orthorhombic N6Sr (#70), (010)-oriented surface, 8.6 Å thick
functional: LDA
ionization potential: 5.89 eV

β-KSiH3 (Pnma), neutral Si vacancy, 40-atom cell, from the pure elements
functional: r2SCAN
formation energy: 1.15 eV